Computed values

NbCo5 in No. 189 / DFT (PBEsol) / energy of formation: -0.06 eV/atom
YNiC2 in No. 38 / DFT (PBEsol) / energy of formation: -0.42 eV/atom
alpha-PbO2-type MgH2, initially orthorhombic Pca2_1 / SCAN (remark: doubtful: it includes the strain energy of another functional's geometry) / energy of formation: -0.28 eV/atom; vs expt.: MgH2 (P42/mnm): formation enthalpy = -75.3 kJ/mol (298.15 K)
PdGe in No. 166 / DFT (PBEsol) / energy of formation: -0.29 eV/atom
monoclinic Ba2BiSbO6 / hybrid DFT (HSE06) / energy of formation: -2.04 eV/atom
Gd2B in No. 166 / SevenNet-l3i5 (machine-learned potential) / energy of formation: 0.05 eV/atom
InHAt2 in P63/mmc / rVV10 / energy of formation: -0.02 eV/atom
AgSn4 in No. 68 / DFT (PBEsol) / energy of formation: -0.02 eV/atom
ZnYAl4 in No. 164 / DFT (PBEsol) / energy of formation: -0.16 eV/atom
MgZn2Se2Te in No. 44 / DFT (LDA) (remark: doubtful: it includes the strain energy of another functional's geometry) / energy of formation: -0.70 eV/atom
Zr3Ag2AuAl3 in No. 189 / DFT (LDA) / energy of formation: -0.40 eV/atom
MgScAu2Si2 in No. 187 / hybrid DFT (HSE06) / energy of formation: -0.60 eV/atom